## Al5 Sr2 Zn12 (R3̄m, rhombohedral)
r2SCAN results
states at the Fermi level per eV per atom of its element (Sr 4d): 0.31
states at the Fermi level per eV per atom of its element (Zn 3d): 0.008
states at the Fermi level per eV per atom of its element (Al 3p): 0.19

## Ni1 P3 (Im3̄, cubic)
r2SCAN results
states at the Fermi level per eV per atom of its element (Ni 3d): 0.72
states at the Fermi level per eV per atom of its element (P 3p): 0.29

## Ca1 Pt2 Si1 (Pnma, orthorhombic)
r2SCAN results
states at the Fermi level per eV per atom of its element (Ca 3d): 0.21
states at the Fermi level per eV per atom of its element (Pt 5d): 0.20
states at the Fermi level per eV per atom of its element (Si 3p): 0.33

## Ga4 La2 Pt3 Rh1 (P4̄m2, tetragonal)
r2SCAN results
states at the Fermi level per eV per atom of its element (La 5d): 0.89
states at the Fermi level per eV per atom of its element (La 4f): 0.12
states at the Fermi level per eV per atom of its element (Rh 4d): 0.43
states at the Fermi level per eV per atom of its element (Pt 5d): 0.26
states at the Fermi level per eV per atom of its element (Ga 4s): 0.062
states at the Fermi level per eV per atom of its element (Ga 4p): 0.57

## Ca2Pt3AgAl4 (P-4m2)
r2SCAN results
states at the Fermi level per eV per atom of its element (Ca 3d): 0.51
states at the Fermi level per eV per atom of its element (Pt 5d): 0.28
states at the Fermi level per eV per atom of its element (Ag 4d): 0.075
states at the Fermi level per eV per atom of its element (Al 3p): 0.60

## Cu14 Pd1 Zn1 (Amm2, orthorhombic)
r2SCAN results
states at the Fermi level per eV per atom of its element (Pd 4d): 0.16
states at the Fermi level per eV per atom of its element (Cu 3d): 0.091
states at the Fermi level per eV per atom of its element (Zn 3d): 0.007

## Cu3 Ni1 Ti8 (P4/mmm, tetragonal)
r2SCAN results
states at the Fermi level per eV per atom of its element (Ti 3d): 0.48
states at the Fermi level per eV per atom of its element (Ni 3d): 0.53
states at the Fermi level per eV per atom of its element (Cu 3d): 0.068

## Mg5AgIn8 (I-4)
r2SCAN results
states at the Fermi level per eV per atom of its element (Ag 4d): 0.040
states at the Fermi level per eV per atom of its element (In 5s): 0.13
states at the Fermi level per eV per atom of its element (In 5p): 0.35

## Ba8Pt2AuIn (P2/m)
r2SCAN results
states at the Fermi level per eV per atom of its element (Ba 5d): 0.75
states at the Fermi level per eV per atom of its element (Pt 5d): 0.040
states at the Fermi level per eV per atom of its element (Au 5d): 0.024
states at the Fermi level per eV per atom of its element (In 5s): 0.072
states at the Fermi level per eV per atom of its element (In 5p): 1.28

## La2NiRhSi4 (Amm2)
r2SCAN results
states at the Fermi level per eV per atom of its element (La 5d): 0.50
states at the Fermi level per eV per atom of its element (La 4f): 0.074
states at the Fermi level per eV per atom of its element (Ni 3d): 0.87
states at the Fermi level per eV per atom of its element (Rh 4d): 0.67
states at the Fermi level per eV per atom of its element (Si 3p): 0.22

## La2Pt4Zn3Ge (P-4m2)
r2SCAN results
states at the Fermi level per eV per atom of its element (La 5d): 0.80
states at the Fermi level per eV per atom of its element (La 4f): 0.087
states at the Fermi level per eV per atom of its element (Pt 5d): 0.27
states at the Fermi level per eV per atom of its element (Zn 3d): 0.010
states at the Fermi level per eV per atom of its element (Ge 4s): 0.012
states at the Fermi level per eV per atom of its element (Ge 4p): 0.53

## Ga9 Ho3 Pd2 (Immm, orthorhombic)
r2SCAN results
states at the Fermi level per eV per atom of its element (Ho 5d): 0.30
states at the Fermi level per eV per atom of its element (Pd 4d): 0.13
states at the Fermi level per eV per atom of its element (Ga 4s): 0.031
states at the Fermi level per eV per atom of its element (Ga 4p): 0.090

## Al3 Ba2 Pd2 (C2/m, monoclinic)
r2SCAN results
states at the Fermi level per eV per atom of its element (Ba 5d): 0.67
states at the Fermi level per eV per atom of its element (Pd 4d): 0.21
states at the Fermi level per eV per atom of its element (Al 3p): 0.56

## Ag4 Pd3 Sc2 (C2/m, monoclinic)
r2SCAN results
states at the Fermi level per eV per atom of its element (Sc 3d): 0.87
states at the Fermi level per eV per atom of its element (Pd 4d): 0.17
states at the Fermi level per eV per atom of its element (Ag 4d): 0.049

## Fe1 Mn1 P2 Sr1 (I4̄m2, tetragonal)
r2SCAN results
states at the Fermi level per eV per atom of its element (Sr 4d): 0.12
states at the Fermi level per eV per atom of its element (Mn 3d): 0.071
states at the Fermi level per eV per atom of its element (Fe 3d): 1.07
states at the Fermi level per eV per atom of its element (P 3p): 0.044

## Fe3 Pt2 Rh3 (Pmmm, orthorhombic)
r2SCAN results
states at the Fermi level per eV per atom of its element (Fe 3d): 0.48
states at the Fermi level per eV per atom of its element (Rh 4d): 0.80
states at the Fermi level per eV per atom of its element (Pt 5d): 0.37

## Ag3 Se1 Te2 (Immm, orthorhombic)
r2SCAN results
states at the Fermi level per eV per atom of its element (Ag 4d): 0.18
states at the Fermi level per eV per atom of its element (Te 5s): 0.011
states at the Fermi level per eV per atom of its element (Te 5p): 0.88
states at the Fermi level per eV per atom of its element (Se 4p): 0.79

## Al5 Fe4 Zn1 (Pmmm, orthorhombic)
r2SCAN results
states at the Fermi level per eV per atom of its element (Fe 3d): 0.55
states at the Fermi level per eV per atom of its element (Zn 3d): 0.017
states at the Fermi level per eV per atom of its element (Al 3p): 0.13

## Ni1 Pt2 (Pnma, orthorhombic)
r2SCAN results
states at the Fermi level per eV per atom of its element (Ni 3d): 0.57
states at the Fermi level per eV per atom of its element (Pt 5d): 0.57

## Ba2 Pd1 Rh3 Sb4 (P4̄m2, tetragonal)
r2SCAN results
states at the Fermi level per eV per atom of its element (Ba 5d): 0.45
states at the Fermi level per eV per atom of its element (Rh 4d): 0.67
states at the Fermi level per eV per atom of its element (Pd 4d): 0.35
states at the Fermi level per eV per atom of its element (Sb 5s): 0.041
states at the Fermi level per eV per atom of its element (Sb 5p): 0.46

## Ba2Al7Si (P-4m2)
r2SCAN results
states at the Fermi level per eV per atom of its element (Ba 5d): 0.20
states at the Fermi level per eV per atom of its element (Al 3p): 0.16
states at the Fermi level per eV per atom of its element (Si 3p): 0.20

## Mn1 Sn3 (P1̄, triclinic)
r2SCAN results
states at the Fermi level per eV per atom of its element (Mn 3d): 0.55
states at the Fermi level per eV per atom of its element (Sn 5s): 0.070
states at the Fermi level per eV per atom of its element (Sn 5p): 0.35

## Cd2 Lu1 (P6/mmm, hexagonal)
r2SCAN results
states at the Fermi level per eV per atom of its element (Lu 5d): 1.17
states at the Fermi level per eV per atom of its element (Lu 4f): 0.001
states at the Fermi level per eV per atom of its element (Cd 4d): 0.016

## Ir1 La2 Pt1 (Amm2, orthorhombic)
r2SCAN results
states at the Fermi level per eV per atom of its element (La 5d): 0.56
states at the Fermi level per eV per atom of its element (La 4f): 0.055
states at the Fermi level per eV per atom of its element (Ir 5d): 0.18
states at the Fermi level per eV per atom of its element (Pt 5d): 0.081